Computed values

When orthorhombic Mg6Zr3Sc5 (Amm2, #38) is calculated with DFT-r2SCAN, the density is 3.273 g/cm³, the mean distance to the nearest neighbour is 3.130 Å, the lattice constant a is 4.578 Å, the lattice constant b is 4.598 Å, the lattice constant c is 31.05 Å and the mean distance from Zr to its 12 nearest neighbours is 3.202 Å.
When trigonal ordered Zr0.25Ti1.75O (P3m1, #156) is calculated with DFT-r2SCAN, the density is 5.351 g/cm³, the mean distance to the nearest neighbour is 2.150 Å, the lattice constant a is 5.999 Å, the lattice constant c is 4.881 Å, the mean distance from Ti to its 3 nearest neighbours is 2.159 Å and the mean distance from Zr to its 3 nearest neighbours is 2.247 Å.
We ran DFT-r2SCAN on orthorhombic ZrSc2RhCu2Al3 (Amm2, #38) and found that its density is 5.401 g/cm³, its mean distance to the nearest neighbour is 2.626 Å, its lattice constant a is 3.600 Å, its lattice constant b is 12.11 Å, its lattice constant c is 6.941 Å and its mean distance from Zr to its 15 nearest neighbours is 3.107 Å.